Simulation summary

compound, space group, case, functional, result
O1-NiO2, P-3m1, "neutral O vacancy, 27-atom cell, Ni-rich", r2SCAN+rVV10, formation energy E_f 0.71 eV
TiTaNbC₃ (titanium tantalum niobium carbide), P3m1, -, PBEsol, D(E) averaged from about 0.4 eV below to about 0.4 eV above EF 0.320 states/eV per atom